Relaxed structures from a DFT study of one Mg atom on free-standing monolayer 1H-MoTe2 with one Mo vacancy

They can include metastable forms and reference structures, such as a clean host or a free molecule. Learned potentials proposed many of the starting structures, and made any amorphous part.

A slab (MgMo20Te42), relaxed in r2SCAN+rVV10:
63
Lattice="15.928 3.0653 0 -10.6187 12.2614 0 0 0 18" pbc="T T F"
Te -1.785 5.161 7.141
Te 1.777 5.172 7.141
Te -5.264 11.203 7.137
Te 1.738 11.201 7.149
Te -0.056 14.269 7.14
Te 3.49 2.019 7.206
Te 7.053 2.028 7.172
Te -0.012 2.184 7.193
Te 5.297 5.094 7.18
Te 8.844 5.083 7.179
Te 12.421 5.084 7.207
Te 10.63 8.136 7.174
Te -3.547 8.171 7.176
Te -0.008 8.165 7.176
Te 3.548 8.177 7.175
Te 7.083 8.15 7.182
Te -8.786 11.157 7.22
Te -1.767 11.229 7.179
Te 5.315 11.233 7.216
Te 8.886 11.184 7.151
Te 3.488 14.242 7.231
Mo 8.832 3.031 8.97
Mo 12.26 2.996 8.975
Mo 5.291 3.051 8.975
Mo -1.81 3.214 8.994
Mo 1.779 3.22 8.982
Mo -3.541 6.133 8.972
Mo -0.007 6.122 8.977
Mo 3.532 6.143 8.975
Mo 7.074 6.106 8.975
Mo 10.617 6.096 8.975
Mo -5.317 9.185 8.978
Mo -1.775 9.187 8.971
Mo 1.759 9.184 8.972
Mo 5.318 9.172 8.985
Mo 8.873 9.164 8.972
Mo 3.455 12.136 9.001
Mo 7.174 12.128 9.003
Mo -6.96 12.186 8.971
Mo -3.546 12.243 8.969
Mo 0.005 12.252 8.981
Mg 0.026 0.066 9.132
Te 3.491 2.016 10.741
Te 7.052 2.025 10.77
Te 5.298 5.092 10.771
Te 8.845 5.079 10.769
Te 12.411 5.078 10.754
Te -1.792 5.182 10.817
Te 1.778 5.181 10.816
Te 7.091 8.147 10.773
Te 10.631 8.135 10.772
Te -3.542 8.172 10.771
Te -0.01 8.17 10.769
Te 3.54 8.175 10.778
Te -8.705 11.119 10.841
Te -5.265 11.205 10.81
Te -1.776 11.227 10.766
Te 1.719 11.184 10.817
Te 5.314 11.219 10.782
Te 8.907 11.165 10.816
Te 3.407 14.201 10.828
Te -0.056 14.268 10.813
Te -0.011 2.255 10.863

A slab (MgMo20Te42, net moment 2 μB), relaxed in r2SCAN+rVV10:
63
Lattice="15.928 3.0653 0 -10.6187 12.2614 0 0 0 18" pbc="T T F"
Te 1.726 11.204 6.32
Te -0.113 14.272 6.311
Te 7.027 2.034 6.426
Te 1.765 5.112 6.4
Te 5.284 5.095 6.45
Te 8.822 5.097 6.405
Te 12.381 5.134 6.372
Te -1.774 5.179 6.351
Te -3.552 8.193 6.441
Te 0.005 8.167 6.431
Te 3.554 8.186 6.427
Te 7.085 8.176 6.438
Te 10.624 8.188 6.418
Te -1.787 11.229 6.413
Te 3.434 14.289 6.384
Te 3.512 1.977 6.49
Te -0.032 2.052 6.516
Te -7.048 8.178 6.46
Te -5.345 11.232 6.5
Te 5.395 11.283 6.513
Te -8.968 11.281 6.79
Mo 12.185 3.042 8.111
Mo 8.827 3.038 8.2
Mo 1.814 3.137 8.243
Mo -1.819 3.213 8.176
Mo -3.512 6.138 8.218
Mo -0.01 6.1 8.214
Mo 3.503 6.145 8.228
Mo 7.08 6.123 8.221
Mo 10.604 6.122 8.182
Mo -1.764 9.195 8.219
Mo 1.776 9.22 8.21
Mo 5.316 9.164 8.244
Mo 8.875 9.185 8.239
Mo 3.409 12.156 8.155
Mo -3.518 12.262 8.233
Mo 0.017 12.27 8.177
Mo 5.285 3.051 8.254
Mo -5.298 9.172 8.289
Mo 7.249 12.209 8.359
Mo -7.013 12.259 8.373
Te 3.709 14.468 9.526
Te -0.028 2.017 9.859
Te 12.392 5.089 9.934
Te 7.079 2.046 10.029
Te 5.297 5.123 10.016
Te 8.856 5.09 9.996
Te 7.096 8.148 10.029
Te 10.65 8.135 10.006
Te -3.493 8.159 10.042
Te 0.014 8.171 9.997
Te 3.519 8.175 10.027
Te -1.73 11.244 10.002
Te 1.735 11.253 10.036
Te 5.286 11.255 9.984
Te -0.023 14.283 10.013
Te 3.531 2.082 10.092
Te -1.765 5.133 10.054
Te 1.748 5.135 10.055
Te -6.973 8.069 10.134
Te -5.196 11.222 10.094
Te -8.518 11.074 10.409
Mg 5.054 13.569 11.689

A slab (MgMo20Te42), relaxed in r2SCAN+rVV10:
63
Lattice="15.928 3.0653 0 -10.6187 12.2614 0 0 0 18" pbc="T T F"
Te 3.53 2.048 7.21
Te 7.065 2.046 7.204
Te 0.008 2.202 7.175
Te 5.312 5.121 7.201
Te 8.86 5.103 7.202
Te 12.439 5.072 7.241
Te -1.783 5.179 7.158
Te 1.788 5.18 7.179
Te -7.045 8.136 7.175
Te -3.548 8.181 7.207
Te -0.011 8.173 7.199
Te 3.55 8.198 7.198
Te 7.092 8.171 7.207
Te 10.636 8.151 7.2
Te -8.758 11.188 7.172
Te -5.274 11.233 7.178
Te -1.771 11.233 7.203
Te 1.719 11.194 7.17
Te 5.31 11.256 7.215
Te 3.395 14.211 7.173
Te -0.076 14.274 7.154
Mo 12.237 2.97 9
Mo 5.302 3.079 9
Mo 8.846 3.055 9
Mg 15.893 3.073 8.996
Mo -1.765 3.227 9.001
Mo 1.823 3.195 8.999
Mo -3.536 6.133 9
Mo -0.013 6.137 9
Mo 7.089 6.122 9
Mo 10.63 6.113 9
Mo 3.549 6.169 9
Mo -5.322 9.2 9
Mo -1.772 9.194 9
Mo 1.753 9.186 9
Mo 5.322 9.202 9
Mo 8.878 9.182 9
Mo 3.446 12.142 9
Mo 7.16 12.182 9
Mo -6.977 12.253 8.999
Mo -3.532 12.257 9
Mo -0.005 12.268 9
Te 3.529 2.048 10.788
Te 7.064 2.046 10.796
Te 0.008 2.2 10.822
Te 5.312 5.12 10.798
Te 8.859 5.103 10.798
Te 12.439 5.072 10.76
Te -1.783 5.18 10.843
Te 1.788 5.178 10.821
Te -7.046 8.137 10.824
Te -3.548 8.182 10.793
Te -0.01 8.174 10.801
Te 3.55 8.198 10.802
Te 7.091 8.171 10.793
Te 10.636 8.151 10.801
Te -8.759 11.189 10.824
Te -5.274 11.233 10.821
Te -1.772 11.233 10.797
Te 1.72 11.194 10.83
Te 5.31 11.256 10.784
Te 3.396 14.211 10.825
Te -0.075 14.274 10.846
